DFT results

cubic zinc telluride, P-on-Zn substitution (P$_{Zn}$) by DD-RSH-CAM -> distance from the P atom to its nearest neighbour, Zn (charge -2) 2.41 Å, displacement of the P atom from the lattice site (charge -2) 1.49 Å, distance from the P atom to its nearest neighbour, Zn (charge -3) 2.31 Å, displacement of the P atom from the lattice site (charge -3) 1.68 Å